reaction Ir(EtCp)(CO)2* + O* → Ir(EtCp)(CO)* + CO2* on Ir(111) precovered with 7.4 O per nm², simulation cell of 1.61 nm² in the surface plane | RPBE//rev-vdW-DF2 (remark: the clean surface's cell may differ in width; the clean surface's value is doubtful; it binds differently on the clean surface) | E<sub>TS</sub>(covered) − E<sub>TS</sub>(clean), both relative to the gas phase 4.18 eV
reaction Ru(CH3)Cp(CO)2* → Ru(cyclo[CCHCHCHCH])(CH3)(CO)2* + H* on Ru(0001) precovered with 10.1 O per nm², simulation cell of 1.59 nm² in the surface plane | r²SCAN+rVV10//rev-vdW-DF2 (remark: the same calculation in rev-vdW-DF2 missed its lab check on clean surfaces' barriers; it binds differently on the clean surface) | E<sub>TS</sub>(covered) − E<sub>TS</sub>(clean), both relative to the gas phase 2.99 eV
reaction NH<sub>2</sub>* → NH* + H* on Ru/Si-terminated CsCl-type RuSi(110) precovered with 14.4 Si per nm², simulation cell of 0.97 nm² in the surface plane | rev-vdW-DF2 (remark: this method missed its lab check on clean surfaces' barriers) | E<sub>TS</sub>(covered) − E<sub>TS</sub>(clean), both relative to the gas phase -0.64 eV
reaction SiHCl<sub>3</sub>* → SiHCl<sub>2</sub>* + Cl* on Ni-terminated δ-Ni<sub>2</sub>Si(100) (b < a < c) with 22.9 Ni per nm² preadsorbed, simulation cell of 1.05 nm² in the surface plane | rev-vdW-DF2 (remark: this method missed its lab check on clean surfaces' barriers; the saddle is mainly another motion than the bond's breaking; it binds differently on the clean surface) | E<sub>TS</sub>(covered) − E<sub>TS</sub>(clean), both relative to the gas phase 0.54 eV
reaction H<sub>2</sub>* → 2 H* on Al/Ni-terminated NiAl(110) precovered with 8.5 CH<sub>3</sub> per nm², simulation cell of 0.94 nm² in the surface plane | rev-vdW-DF2 (remark: this method missed its lab check on clean surfaces' barriers; DFT didn't follow the whole path; it binds differently on the clean surface) | E<sub>TS</sub>(covered) − E<sub>TS</sub>(clean), both relative to the gas phase 0.67 eV
reaction Rh(MeCp)(chd)* + H* → Rh(chd)* + MeCpH* on Rh(211) precovered with 11.2 H per nm², 1.78 nm² cell, MeCpH: 1-methylcyclopentadiene, chd: 1,3-cyclohexadiene | RPBE//rev-vdW-DF2 (remark: the clean surface's value is doubtful; the barrier may be too low, as DFT didn't follow the whole path; only an estimate, as no saddle converged; the clean surface's cell may differ in width) | E<sub>TS</sub>(covered) − E<sub>TS</sub>(clean), both relative to the gas phase 1.08 eV
TiCl<sub>4</sub>* → TiCl<sub>3</sub>* + Cl* on Si-terminated C54-TiSi<sub>2</sub>(111) with preadsorbed N(CH<sub>3</sub>)<sub>2</sub> at 3.7 nm⁻², simulation cell of 1.36 nm² in the surface plane | RPBE//rev-vdW-DF2 (remark: the surface itself rearranges; the layer rearranges into a higher form than its reference, and a lower one may exist; it binds differently on the clean surface) | E<sub>TS</sub>(covered) − E<sub>TS</sub>(clean), both relative to the gas phase 2.03 eV
the reaction MoO2Cl2* + Al* → MoO2Cl* + AlCl* on Mo(110) precovered with 14.3 Al per nm², 1.12 nm² cell | optB88-vdW//rev-vdW-DF2 (remark: the same calculation in rev-vdW-DF2 missed its lab check on clean surfaces' barriers; the barrier may be too low, as DFT didn't follow the whole path; the clean surface was searched harder than the layer) | E<sub>TS</sub>(covered) − E<sub>TS</sub>(clean), both relative to the gas phase 1.48 eV
cleavage of SiH<sub>4</sub>* into SiH<sub>3</sub>* + H* on a tetragonal MoSi<sub>2</sub>(112) slab terminated by Si and pre-covered by 9.7 CO per nm², simulation cell of 1.24 nm² in the surface plane | r²SCAN+rVV10//rev-vdW-DF2 (remark: the same calculation in rev-vdW-DF2 missed its lab check on clean surfaces' barriers; the layer has a lower arrangement that the search missed; the surface itself rearranges; may include a further rebuilding of the surface; it binds differently on the clean surface; the top lies below the separated reactants or products) | E<sub>TS</sub>(covered) − E<sub>TS</sub>(clean), both relative to the gas phase 0.50 eV
reaction Al(CH3)2Cl* → Al(CH3)Cl* + CH3* on Al-terminated RuAl(100) precovered with 1.9 dmbd per nm², 1.61 nm² cell, dmbd: 2,3-dimethylbutadiene | r²SCAN+rVV10//rev-vdW-DF2 (remark: the same calculation in rev-vdW-DF2 missed its lab check on clean surfaces' barriers; the clean surface's cell may differ in width) | E<sub>TS</sub>(covered) − E<sub>TS</sub>(clean), both relative to the gas phase -0.19 eV
reaction Ni(acac)2* → Ni(CH3C(O)CHC(CH2)O)(acac)* + H* on Ni/Si-terminated NiSi(111) precovered with 1.3 acac per nm², 1.54 nm² cell, acac: acetylacetonate | optB88-vdW//rev-vdW-DF2 (remark: the same calculation in rev-vdW-DF2 missed its lab check on clean surfaces' barriers; it binds differently on the clean surface) | E<sub>TS</sub>(covered) − E<sub>TS</sub>(clean), both relative to the gas phase 1.06 eV
the reaction AlH(CH3)2* → Al(CH3)2* + H* on Al-terminated γ-TiAl(110) precovered with 7.3 Br per nm², 1.37 nm² cell | optB88-vdW//rev-vdW-DF2 (remark: the same calculation in rev-vdW-DF2 missed its lab check on clean surfaces' barriers; the layer has a lower arrangement that the search missed; the barrier may be too high, as the path starts above the reactants' lowest state; the saddle has no imaginary mode on a rigid slab; the surface itself rearranges; may include a further rebuilding of the surface; it binds differently on the clean surface) | E<sub>TS</sub>(covered) − E<sub>TS</sub>(clean), both relative to the gas phase 0.95 eV